Calculated properties

| Crystal | Case | Method | Remark | net Rh growth per cycle at 100 °C [atoms/nm²] |
|---|---|---|---|---|
| ABC-type thermal ALD of Rh on Rh(111) (A = Rh(EtCp)(CO)2, B = O$_{3}$, C = H$_{2}$) | doses: 10 Pa for 2 s then 100 Pa for 10 s then 100 Pa for 10 s, with 5 s purges | a mean-field microkinetic model on rev-vdW-DF2 (worse than guessing on published processes) | this model missed its lab check; the model has no sink for the precursor's carbon, so any that stays limits growth; no growth of Rh; that may be false, as this functional puts deposition too far uphill; not yet steady | 0.038 |